Computed values

Calculations on AgCd2AlS4 [I-42m] with DFT (r2SCAN) yield a hole mass (harmonic mean over directions) of 1.337 m_e. Calculations on Pb4SnSe2Te3 [C2/m] with hybrid DFT (HSE06) (remark: doubtful) yield a hole mass (harmonic mean over directions) of 0.110 m_e. With MS1, we obtain for a sheet of Tl2O2ClBr [Pmm2] (1 layer) (remark: doubtful) a hole mass (harmonic mean over directions) of 1.969 m_e. With v2-sregTM, we obtain for Ir₃RhP₈ [#1] a hole mass (harmonic mean over directions) of 0.349 m_e and a median energy of the optical transitions of 4.069 eV. Calculations on YScNb₂O₈ [#3] with DFT (r2SCAN) yield a hole mass (harmonic mean over directions) of 1.848 m_e. With DFT (r2SCAN), we obtain for SnGe₄S₂Se₃ [#160] (remark: doubtful: the gap is so narrow that the bands may be inverted) a hole mass (harmonic mean over directions) of 0.233 m_e. With DFT-LDA, we obtain for Sn₃Se₂S₄ [#2] a hole mass (harmonic mean over directions) of 0.880 m_e. With DFT (PBEsol), we obtain for Zr₃SnO₈ [#71] a hole mass (harmonic mean over directions) of 1.855 m_e and an energy of mixing from SnO2 and ZrO2 in the P42/mnm structure of 19.69 meV/atom. With AM05, we obtain for BaPdSeS [#11] (remark: doubtful: the gap is so narrow that the bands may be inverted) a hole mass (harmonic mean over directions) of 1.406 m_e. Calculations on B₂NP [#26] with WC yield a hole mass (harmonic mean over directions) of 0.280 m_e. With DFT (r2SCAN), we obtain for Cu₂HfSeS₂ [#11] a hole mass (harmonic mean over directions) of 0.524 m_e, a median energy of the optical transitions of 4.091 eV and an energy of mixing from Cu2HfS3 and Cu2HfSe3 in the P21/m structure of 7.929 meV/atom. Calculations on MgSnN₂ [#122] with DFT (r2SCAN) yield a hole mass (harmonic mean over directions) of 0.429 m_e. Calculations on CuAg₂TaSSe₃ [#8] with DFT (r2SCAN) yield a hole mass (harmonic mean over directions) of 0.914 m_e, a shear modulus (Hill average) of 13.59 GPa, a Young's modulus (Hill average) of 34.82 GPa, an energy of mixing from Ag3TaSSe3 and Cu3TaSSe3 in the R3m structure of -8.479 meV/atom, a Poisson's ratio (Hill average) of 0.281 and a longitudinal speed of sound in a polycrystal of 2.812 km/s. With r2SCAN+rVV10, we obtain for AlSiTe [#166] a hole mass (harmonic mean over directions) of 0.345 m_e. Calculations on spinel Sn3N4 [Fd-3m] with SOGGA (remark: doubtful) yield a hole mass (harmonic mean over directions) of 0.801 m_e. Calculations on LaNiO6I [P312] with DFT (r2SCAN) (remark: doubtful) yield a hole mass (harmonic mean over directions) of 3.954 m_e. With r2SCAN+D3(BJ)-ATM, we obtain for an isolated sheet of CaOCl [#12] (3 layers) a hole mass (harmonic mean over directions) of 1.755 m_e. With DFT (PBEsol), we obtain for CaIn2TeS3 [C2] a hole mass (harmonic mean over directions) of 0.906 m_e. With r2SCAN-L, we obtain for InAl₂Ga₃Se₅S [#8] a hole mass (harmonic mean over directions) of 0.404 m_e. Calculations on an isolated sheet of InGa₅Se₅S [#8] (2 layers) with r2SCAN+D3(BJ) yield a hole mass (harmonic mean over directions) of 3.514 m_e. Calculations on VTeI [#11] with MVS (remark: doubtful) yield a hole mass (harmonic mean over directions) of 1.434 m_e. Calculations on Ga₃SeS₂ [#8] with r2SCAN+D3(BJ) yield a hole mass (harmonic mean over directions) of 0.419 m_e. Calculations on CsLiHgSe2 [I-4m2] with hybrid DFT (HSE06) yield a hole mass (harmonic mean over directions) of 0.540 m_e. With DFT (PBEsol), we obtain for SrRhO₆At [#149] (remark: doubtful) a hole mass (harmonic mean over directions) of 1.377 m_e.